## wurtzite Al0.75Sc0.25N with La on 8.33% of the cation sites, (0001) film at -2% biaxial strain, one quasi-random Al32Sc12La4N48 cell, lowest unconstrained path found for polarization reversal in 48 formula units
r2SCAN+rVV10 results
transition-state volume per cation: 23.72 Å^3
c/a at the transition state: 1.632
calculated VBM–CBM gap (at the transition state): 2.9 eV

## wurtzite AlN alloyed with B and Lu at 4.17% and 4.17% of the cation sites, respectively, zero pressure, one Al44B2Lu2N48 SQS
r2SCAN+rVV10 results
crystal volume per cation-sublattice site: 20.76 Å^3
c-to-a ratio: 1.599
internal parameter u averaged over the cell: 0.3817

## Hf0.5Zr0.5O2 in the tetragonal P42/nmc phase with 6.25% cerium substitution on the cation sublattice, Hf15Zr15Ce2O64 SQS supercell, one configuration, matched to the polar phase's (001) plane at -3% biaxial strain, own lowest-energy orientation
r2SCAN+rVV10 results
crystal volume per cation-sublattice site: 33.01 Å^3
(σxx + σyy)/2 with z along the plane normal, tensile positive: -8.9 GPa

## Zr-doped polar orthorhombic HfO2 (Pca2₁) with Zr on 25% of cation sites, stress-free, one Hf24Zr8O64 SQS, homogeneous ferroelectric reversal along the tetragonal-mediated path
r2SCAN+rVV10 results
transition-state volume per cation: 33.32 Å^3
calculated VBM–CBM gap (at the transition state): 5.0 eV

## polar Pca2₁ Hf0.5Zr0.5O2 containing Mn on 6.25% of cation sites together with compensating O-site vacancies on 3.12% of O sites, stress-free, one Hf15Zr15Mn2O62 SQS, most favourable unconstrained ferroelectric reversal path identified in a cell of 32 f.u.
r2SCAN+rVV10 results
transition-state volume per cation: 33.26 Å^3
calculated VBM–CBM gap (at the transition state): 2.2 eV

## wurtzite AlN with Y on 16.7% of the cation sites, (0001) film at +1% biaxial strain, one quasi-random Al40Y8N48 cell, lowest unconstrained path found for polarization reversal in 48 formula units
r2SCAN+rVV10 results
transition-state volume per cation: 23.34 Å^3
c/a at the transition state: 1.561
calculated VBM–CBM gap (at the transition state): 3.4 eV

## polar o-Hf0.5Zr0.5O2 (Pca2_1) with a cation sublattice that is 6.25% W and 3.12% vacant, the vacancies compensating the W, stress-free, one Zr15Hf14W2O64 SQS, most favourable unconstrained ferroelectric reversal path identified in a cell of 32 f.u.
r2SCAN+rVV10 results
transition-state volume per cation: 33.37 Å^3
calculated VBM–CBM gap (at the transition state): 3.3 eV

## wurtzite AlN doped with 8.33% B on the cation sites, (0001) film, εxx = εyy = -2%, single SQS cell (Al44B4N48)
r2SCAN+rVV10 results
crystal volume per cation-sublattice site: 19.33 Å^3
c-to-a ratio: 1.653
internal parameter u averaged over the cell: 0.3766
(σxx + σyy)/2 with z along the plane normal, tensile positive: -11.0 GPa

## rock salt-type AlN:Sc (12.5% of cations), zero pressure, one Al42Sc6N48 SQS
r2SCAN+rVV10 results
crystal volume per cation-sublattice site: 17.28 Å^3

## polar o-phase of ZrO2 (Pca2₁), (111) thin film under -1% biaxial strain
r2SCAN+rVV10 results
crystal volume per cation-sublattice site: 33.50 Å^3
⟨δ_polar⟩ of the anions from fluorite sites: 0.296 Å
(σxx + σyy)/2 with z along the plane normal, tensile positive: -4.0 GPa

## polar Pca2₁ ZrO2 containing Sc on 6.25% of cation sites together with compensating O-site vacancies on 1.56% of O sites, (111) film, εxx = εyy = +1%, single SQS cell (Zr30Sc2O63)
r2SCAN+rVV10 results
crystal volume per cation-sublattice site: 34.27 Å^3
⟨δ_polar⟩ of the anions from fluorite sites: 0.260 Å
(σxx + σyy)/2 with z along the plane normal, tensile positive: 3.2 GPa

## polar Pca2₁ Hf0.5Zr0.5O2 containing Sc on 18.8% of cation sites together with compensating O-site vacancies on 4.69% of O sites, zero pressure, one Hf13Zr13Sc6O61 SQS
r2SCAN+rVV10 results
remark: the polar phase is strongly distorted; a more distorted form of the stress-free polar phase is lower
crystal volume per cation-sublattice site: 33.20 Å^3
⟨δ_polar⟩ of the anions from fluorite sites: 0.188 Å